Q: What does DFT-r2SCAN give for Zn3ScN3 (P63/mcm)?
A: The mean atomic volume is 13 A^3/atom.